Calculated properties

Calculations on hexagonal RbLuS$_2$ (P6$_3$/mmc, no. 194) with r²SCAN+rVV10 yield a density of 5.20 g/cm³ and a cohesive energy of 4.98 eV/atom.
With r²SCAN+rVV10, we obtain for monoclinic CoMn$_2$O$_4$ (Cm, no. 8) a density of 5.30 g/cm³, an energy above competing phases of 28 meV/atom and a cohesive energy of 5.19 eV/atom.
Calculations on orthorhombic CsNaMnF$_5$ (Amm2, no. 38) with r²SCAN+U yield a density of 3.42 g/cm³ and an energy above competing phases of 29 meV/atom.
With r²SCAN, we obtain for orthorhombic Be$_6$C$_{16}$N$_3$ (Cmmm, no. 65) (ISPIN = 1) a density of 2.46 g/cm³, a cohesive energy of 6.38 eV/atom and a states at Fermi level of 0.054 per eV per atom.
With r²SCAN, we obtain for tetragonal NaLiAg$_2$I$_4$ (I-4m2, no. 119) a density of 5.27 g/cm³ and a cohesive energy of 2.51 eV/atom.
Calculations on rhombohedral Sm$_2$Zn$_7$As$_7$ (R3m, no. 160) with r²SCAN yield a density of 6.07 g/cm³, an energy above competing phases of 37 meV/atom and a states at Fermi level of 0.18 per eV per atom.
Calculations on monoclinic KPtO$_2$ (P2/m, no. 10) with r²SCAN yield a density of 7.71 g/cm³ and a cohesive energy of 4.11 eV/atom.
With r²SCAN, we obtain for orthorhombic LiFeF$_4$ (Pnc2, no. 30) a density of 3.61 g/cm³, an energy above competing phases of 6 meV/atom and a cohesive energy of 4.43 eV/atom.
With GGA-PBE, we obtain for monoclinic Cs$_3$Mn$_6$Te$_8$ (C2, no. 5) a density of 4.69 g/cm³, a cohesive energy of 3.13 eV/atom and a states at Fermi level of 0.63 per eV per atom.
Calculations on trigonal Cs$_4$Nb$_2$O$_7$ (P-3m1, no. 164) with r²SCAN+rVV10 yield a density of 4.52 g/cm³, an energy above competing phases of 71 meV/atom and a cohesive energy of 5.30 eV/atom.
Calculations on tetragonal Ti$_4$Mn$_4$H (P4/mmm, no. 123) (ISPIN = 1) with r²SCAN yield a density of 6.45 g/cm³, a cohesive energy of 3.86 eV/atom and a states at Fermi level of 0.804 per eV per atom.
With r²SCAN, we obtain for rhombohedral Cd$_2$HfTiO$_6$ (R3, no. 146) a density of 7.59 g/cm³, an energy above competing phases of 37 meV/atom and a cohesive energy of 5.65 eV/atom.